monoclinic HfO2 (P21/c), Y on Hf's site next to interstitial H, net spin 1 μB at charge -1 and 0 μB at charge -2, in a metastable form at charge -2
functional: DD-r²SCAN
remark: one charge is never the lowest (negative U); a lower electronic state was found; the pair isn't bound at some charges; the host also self-traps holes; such values missed their lab check
spectral width of the emission at T = 0 K (h⁺ capture, initial q = -2): 0.49 eV

4H-silicon carbide, pair made of the H interstitial and Ge replacing Si, on the quasi-cubic site of Si, net spin 1 μB at charge 0 and 0 μB at charge -1
functional: HISS
remark: one charge is never the lowest (negative U); the pair isn't bound at some charges; such values missed their lab check
FWHM at 0 K of the luminescence from electron capture by a centre of charge 0: 0.57 eV
spectral width of the emission at T = 0 K (h⁺ capture, initial q = -1): 0.51 eV

hexagonal lanthanum oxide, N replacing O, net spin 0 μB at charge +7 and 1 μB at charge +6, in a metastable form at charge +6
functional: DD-r²SCAN
remark: it has rearranged away from the named sites; one charge is never the lowest (negative U); an unsure charge correction; such values missed their lab check
FWHM at 0 K of the luminescence from electron capture by a centre of charge +7: 0.41 eV

alpha-Al2O3 (R-3c), F on O's site next to a vacancy of O, net spin 0 μB at charge +3 and 1 μB at charge +2, in a metastable form at charge +3
functional: HISS
remark: the pair isn't bound at some charges; such values missed their lab check
FWHM at 0 K of the luminescence from electron capture by a centre of charge +3: 0.78 eV
spectral width of the emission at T = 0 K (h⁺ capture, initial q = +2): 0.79 eV

β-silicon nitride, pair made of the O interstitial and P replacing Si, net spin 0 μB at charge +1 and 1 μB at charge 0, in a metastable form at charge 0
functional: HISS
remark: the pair isn't bound at some charges; such values missed their lab check
spectral width of the emission at T = 0 K (h⁺ capture, initial q = 0): 0.85 eV

wurtzite AlN (P63mc), Ge on Al's site next to a vacancy of N, net spin 1 μB at charge -1 and 0 μB at charge -2, in a metastable form at charge -2
functional: HISS
remark: one charge is never the lowest (negative U); a lower electronic state was found; such values missed their lab check
spectral width of the emission at T = 0 K (h⁺ capture, initial q = -2): 0.49 eV

silicon (Si), pair made of a substitutional As impurity and a substitutional As impurity, net spin 0 μB at charge +2 and 1 μB at charge +1
functional: DD-r²SCAN
remark: the pair isn't bound at some charges; such values missed their lab check
FWHM at 0 K of the luminescence from electron capture by a centre of charge +2: 0.13 eV
spectral width of the emission at T = 0 K (h⁺ capture, initial q = +1): 0.17 eV

carbon (C) (No. 227), pair made of a vacancy and a substitutional O impurity, net spin 0 μB at charge +2 and 1 μB at charge +1
functional: HSE06
remark: may be a broken-symmetry spin state; such values missed their lab check
FWHM at 0 K of the luminescence from electron capture by a centre of charge +2: 0.24 eV

β-gallium oxide (No. 12), pair made of a vacancy on the O sublattice and Li replacing Ga, on the Ga site with 6 O neighbours at a mean 2.00 Å and the O site with 3 Ga neighbours at a mean 1.87 Å, net spin 1 μB at charge -1 and 0 μB at charge -2, in a metastable form at charge -1
functional: HSE06
remark: one charge is never the lowest (negative U); the host also self-traps holes; such values missed their lab check
spectral width of the emission at T = 0 K (h⁺ capture, initial q = -2): 0.51 eV